First-principles data

crystal & system & functional & remark & adsorption energy for molecular (undissociated) adsorption, negative if favourable [eV] \\
\hline
a-Ta2O5 (4.7 OH/nm²) & tricarbonyl(trimethylenemethane)ruthenium adsorbed on a full inhibitor layer of acetylacetone (enol) (bound by Hacac + OH* → C5H7O2* + H2O; 3.1 per nm²), surface cell area 1.27 nm² & optB88-vdW//r2SCAN+rVV10 & not checked against measurements; one patch of a glass that a learned potential made; the slab has a lower form & -0.89 \\
amorphous Si3N4 with 4.3 NH2 and 4.3 NH per nm² & (cyclopentadienyl)tris(dimethylamido)hafnium adsorbed on a full inhibitor layer of hexafluoroacetylacetone (enol) (bound by Hhfac + NH2* → C5HO2F6* + NH3; 1.7 per nm²), 1.16 nm² cell & r2SCAN+rVV10 & not checked against measurements; one patch of a glass that a learned potential made; the slab has a lower form & -0.72 \\
a-SiO2 (4.1 OH/nm²) & MoCl5 adsorbed on a full inhibitor layer of butyl(dimethylamino)dimethylsilane (bound by SiMe2(nBu)(NMe2) + H* → SiC6H15* + C2H7N; 2.1 per nm²), less one molecule per cell,, surface cell area 1.45 nm² & HSE06-D3(BJ)//r2SCAN+rVV10 & not checked against measurements; one patch of a glass that a learned potential made; the slab has a lower form & -0.87 \\
a-Al2O3 (7.2 OH/nm²) & H2O adsorbed on a full inhibitor layer of acetylacetone (enol) (bound by Hacac + OH* → C5H7O2* + H2O; 3.6 per nm²), surface cell area 1.11 nm² & r2SCAN+rVV10 & this method missed its lab check on layers' densities and losses; one patch of a glass that a learned potential made; the slab has a lower form & -0.89 \\
clean (110) facet of Mo & tetrakis(dimethylamido)molybdenum adsorbed on a full inhibitor layer of butanethiol (bound by BuSH → C4H9S* + ½ H2; 5.9 per nm²), surface cell area 1.54 nm² & optB88-vdW//r2SCAN+rVV10 & not checked against measurements & -0.65 \\
clean (0001) facet of Ru & bis(cyclopentadienyl)ruthenium adsorbed on a full inhibitor layer of pyridine (bound by pyridine → pyridine*; 2.5 per nm²), surface cell area 1.57 nm² & rev-vdW-DF2//r2SCAN+rVV10 & not checked against measurements & -0.66 \\
clean (111) facet of Cu & tetrakis(dimethylamido)hafnium adsorbed on a full inhibitor layer of butanethiol (bound by BuSH → C4H9S* + ½ H2; 6.1 per nm²), surface cell area 1.48 nm² & r2SCAN+rVV10 & not checked against measurements & -0.48 \\
clean (110) facet of W & tetrakis(dimethylamido)hafnium adsorbed on a full inhibitor layer of C6H6 (bound by C6H6 → C6H5* + ½ H2; 2.7 per nm²), surface cell area 1.48 nm² & optB88-vdW//r2SCAN+rVV10 & not checked against measurements & -1.08 \\
Si0.5Ge0.5(100)-(2×1) slab with one Cl adsorbed on each atom of the surface dimers & SiH4 adsorbed, surface cell area 1.22 nm² & ωB97M-V//r2SCAN+rVV10 & not checked against measurements; one random arrangement of the alloy & -0.16 \\
clean TiN(100) surface & MoO2Cl2 adsorbed on a full inhibitor layer of hexafluoroacetylacetone (enol) (bound by Hhfac → C5HO2F6* + ½ H2; 2.8 per nm²), surface cell area 1.78 nm² & rev-vdW-DF2//r2SCAN+rVV10 & not checked against measurements; its electronic state is in doubt & -0.28 \\
OH-covered wurtzite CoO(0001) (5.7 bridging OH/nm²) as a model for the native oxide on Co & bis(ethylcyclopentadienyl)ruthenium adsorbed, surface cell area 1.40 nm² & HSE06-D3(BJ)//r2SCAN+rVV10 & not checked against measurements & -1.00 \\
OH/4H-SiC(0001) (one OH on every first-layer Si) & Mo(CO)6 adsorbed, surface cell area 0.98 nm² & HSE06-D3(BJ)//r2SCAN+rVV10 & not checked against measurements; on the hexagonally stacked one of this polytype's two terraces & -0.45 \\
amorphous HfO2 with 6.7 OH per nm² & (cyclopentadienyl)tris(dimethylamido)hafnium adsorbed on a full inhibitor layer of butyltrihydroxysilane (bound by Si(nBu)(OH)3 + OH* → SiC4H11O3* + H2O; 4.2 per nm²), 1.19 nm² cell & r2SCAN+rVV10 & not checked against measurements; one patch of a glass that a learned potential made; the reference layer relaxed to a lower form & -0.79 \\
amorphous MoO3 with 4.1 OH per nm² (a model of molybdenum's native oxide) & MoCl5 adsorbed on a full inhibitor layer of aniline (bound by aniline + OH* → C6H6N* + H2O; 2.7 per nm²), 1.46 nm² cell & optB88-vdW//r2SCAN+rVV10 & not checked against measurements; one patch of a glass that a learned potential made & -1.33 \\
amorphous Si2N2O with 1.7 NH2, 3.4 OH and 3.4 NH per nm² & MoCl5 adsorbed, 1.18 nm² cell & rev-vdW-DF2//r2SCAN+rVV10 & not checked against measurements; includes a surface proton's move; one patch of a glass that a learned potential made; the slab has a lower form & -1.26 \\
Si(100)-(2×1), with one H on each dimer atom & bis(cyclopentadienyl)dihydridomolybdenum adsorbed, 1.18 nm² cell & optB88-vdW//r2SCAN+rVV10 & not checked against measurements & -0.65 \\